DFT results

DFT-HSE06 run on Rb6O2Se (C2/m) finished: calculated energy band gap = 1.44 eV
DFT-HSE06 run on tetragonal RuSi2Y2 (No. 127) finished: calculated energy band gap = 0.00 eV